Computed values

TM run on Al₁₁Cr₄ (P1̄, no. 2), uniaxial [100] strain of +3.6% finished: magnetic moment = 0.3 μB per atom
DFT-r2SCAN run on Ta₃Sr₂O₈ (C2/m, no. 12) finished: mean distance from the Ta site to its 6 nearest neighbours = 2.069 Å